Simulation summary

We ran r2SCAN meta-GGA on orthorhombic intermetallic Ca₃Mg₉Pd₂ (space group Immm) and found that its ρλ figure of merit along the worst transport axis is 15.4 ×10⁻¹⁶ Ω m².
We ran r²SCAN+rVV10 on triclinic C₁₀H₉N₃ (space group P1̄) and found that its electron effective mass for density of states calculations is 5.2 mₑ, its NC (300 K) is 3e+20 per cm³, its energy distance from the lowest conduction band to the next is 0.12 eV, its effective mass of a hole (m*h) is 9.7 mₑ, its hole DOS effective mass is 7.1 mₑ and its effective density of states at the valence band edge at 300 K is 4.7e+20 per cm³.
When cubic potassium niobium telluride K₃NbTe₄ (space group I4̄3m) is calculated with r²SCAN+rVV10, the CBM effective mass is 0.94 mₑ.
We ran r2SCAN meta-GGA on Y3Pd2Al4 (space group C2/m) and found that its CIELAB lightness L* is 79, its a* value is 0.00, its yellowness (b*) is 12 and its chroma C* is 12.